Computed values

Q: What does r²SCAN give for tetragonal La3ZnAl2 (No. 123)?
A: The CIELAB lightness L* is 82, the color coordinate a* is -2, the CIELAB b* (+ yellow, − blue) is -5 and the CIELAB chroma is 6.

Q: What does r²SCAN give for Sc2Pt3CuSi4 (P-4m2)?
A: The CIELAB lightness L* is 71, the color coordinate a* is 3, the CIELAB b* (+ yellow, − blue) is -2 and the CIELAB chroma is 4.

Q: What does r²SCAN give for orthorhombic Ba4RhGa3 (No. 25)?
A: The CIELAB lightness L* is 76, the color coordinate a* is 1, the CIELAB b* (+ yellow, − blue) is 2 and the CIELAB chroma is 2.

Q: What does r²SCAN give for Cu2PdSi (I-4m2)?
A: The CIELAB lightness L* is 77, the color coordinate a* is 2, the CIELAB b* (+ yellow, − blue) is 5 and the CIELAB chroma is 5.